Simulation summary

Crystal; Space group; Theory; Result
C2/c ZnSiO3(110) on I-42d CuInS2(101); -; r2SCAN+rVV10 with HSE06 band edges; "valence offset (film less substrate) -2.99 eV; conduction offset (film less substrate) 1.37 eV"
(1 0 5)-oriented PrRh2Si2 surface; #139; r²SCAN; work function 3.70 eV